[rev-vdW-DF2] reaction Ru(chd)(CO)2* → Ru(CO)2* + chd* on Ru(10-15), chd: 1,3-cyclohexadiene (remark: the barrier may be far too high, as the path may not begin at the reactant's lowest pose): Ru-C separation at the saddle point for the dissociating bond = 3.04 Å, ν_imag of the transition state (magnitude, slab frozen) = 81 cm^-1, q_ads(TS), net Bader charge = -0.83 e, zero-point energy correction to the forward activation energy = -0.14 eV